Simulation summary

formula & space group & system & theory & remark & result \\
\hline
BeHgZn2S4 & I-42m & - & PET-OMat-S (machine-learned potential) & - & polycrystalline shear modulus in the Voigt-Reuss-Hill approximation 33.83 GPa; Young's modulus (Voigt–Reuss–Hill average) 87.21 GPa; C$_{11}$ 100.9 GPa; C$_{12}$ 56.31 GPa; C$_{13}$ 53.80 GPa; C$_{33}$ 91.64 GPa \\
NBrCl & P-1, no. 2 & +2.4% biaxial strain in (100), no Poisson relaxation & GW (G₀W₀@HSE06) & - & calculated band gap E$_{g}$ 5.0 eV \\
La$_{2}$Ta$_{3}$NbIr$_{4}$ & C222, no. 21 & - & SCAN & - & mean density of states in a window of roughly ±0.4 eV centred on E$_{F}$ 0.581 states/eV per atom \\
Al$_{4}$CS$_{4}$ & Cmc2$_{1}$, no. 36 & - & r2SCAN & - & average volume per atom 20 Å^3/atom \\
HfRuIrAl & F-43m, no. 216 & - & SCAN & doubtful: it includes the strain energy of another functional's geometry & enthalpy of formation -1.2 eV per atom \\
Ba$_{4}$SbTe$_{2}$I & I4/mmm, no. 139 & with the lattice vectors of Ba$_{4}$SbTe$_{2}$Br & r2SCAN+D3(BJ) & - & calculated band gap E$_{g}$ 0.8 eV \\
Al$_{4}$PAsSb$_{2}$ & I-42m, no. 121 & - & MACE-MPA-0 (machine-learned potential) & - & bulk modulus B 65 GPa \\
Sc3AlN4 & C2/m & - & r2SCAN & - & calculated minimum direct energy gap 1.728 eV \\
Zr$_{3}$PtS$_{4}$Se$_{4}$ & P3m1, no. 156 & - & r2SCAN+D3(BJ) & - & ρ 5.452 g/cm3; mean nearest-neighbour (NN) spacing 2.527 Å; cell parameter a 7.326 Å; lattice parameter c 5.982 Å; average nearest-neighbor distance around Pt (CN = 6) 2.502 Å; average nearest-neighbor distance around Zr (CN = 6) 2.625 Å \\
KAgCdS$_{2}$ & P2/c, no. 13 & - & SevenNet-l3i5 (machine-learned potential) & - & bulk modulus B 16 GPa \\
Au$_{2}$AgZn & P4/mmm, no. 123 & P = 12 GPa & r2SCAN & - & dilatation ΔV/V -7.239 % \\
Sc$_{2}$LaAl$_{9}$ & R-3m, no. 166 & - & PET-OMat-S (machine-learned potential) & - & bulk modulus B 81 GPa \\
Zr2PdGe & P4/mmm & - & r2SCAN & - & ρ 8.169 g/cm3; mean nearest-neighbour (NN) spacing 2.903 Å; cell parameter a 3.117 Å; lattice parameter c 7.563 Å; ⟨d⟩ from the Ge site to its 12 NNs 2.977 Å \\
AlAsO$_{4}$ (aluminum orthoarsenate) & P2$_{1}$, no. 4 & - & PBEsol & doubtful & directional harmonic mean hole mass ⟨1/m$_{h}$*⟩⁻¹ 3.299 m_0 \\
chalcopyrite cadmium silicon diarsenide & - & (100) biaxial strain, ε = -1% & HSE06 & - & average volume per atom 24 Å^3/atom \\
Ti$_{2}$Se & P6$_{3}$/mmc, no. 194 & with the lattice vectors of Zr$_{2}$Se & HSE06 & without LO-TO splitting & highest optical phonon frequency at Γ 241 cm^-1 \\